DFT results

With GGA-PBEsol, we obtain for rock-salt GaN (remark: doubtful: it includes the strain energy of another functional's geometry) an energy difference ΔE with respect to the wurtzite phase of 437.9 meV per atom.